TiSi2 (Cmcm), 0.2 at.% excess Ti | r2SCAN + dilute-defect thermodynamics (remark: this method missed its lab check on diffusion in compounds; a lower path may exist) | apparent activation energy of b-axis diffusion at 300 °C, Ti vacancy mechanism, formation plus migration: 9.20 eV | Q_eff for b-axis diffusion via divacancies at 300 °C, E_f + Em: 5.95 eV | effective activation energy for diffusion via Ti interstitials along the b axis at 300 °C (formation + migration): 6.82 eV